* NaSbSe3 [C2/m, no. 12]: HSE06 mean atomic volume 30.9 Å³/atom
* MgSb2 [I4122, no. 98]: r2SCAN mean atomic volume 31.3 Å³/atom
* MgIr2Sn2 [P-3m1, no. 164]: MS0 mean atomic volume 18.5 Å³/atom
* BSe [Fmm2, no. 42]: r²SCAN+D3(BJ) mean atomic volume 16.4 Å³/atom
* ordered Sn0.25Si0.75 [Cm, no. 8]: PET-OMAD-S (machine-learned potential) mean atomic volume 23.1 Å³/atom
* MgGeN2 [R-3m, no. 166]: r2SCAN mean atomic volume 13.9 Å³/atom
* RhPd [P3m1]: MACE-MPA-0 (machine-learned potential) mean atomic volume 14.8 Å³/atom
* BaSrCuAg [F-43m, no. 216]: HSE06 mean atomic volume 31.6 Å³/atom
* LaPdMnGe2 [F222, no. 22]: HISS mean atomic volume 19.8 Å³/atom
* TaW2Ru2 [I4/mmm, no. 139]: PBEsol mean atomic volume 15.4 Å³/atom
* MgAg2SnS4 [P-42m, no. 111], ε_biax = -2% in the (001) plane: PBEsol mean atomic volume 22.9 Å³/atom
* MgAg2TiS4 [I-4, no. 82]: OFR2 mean atomic volume 22.1 Å³/atom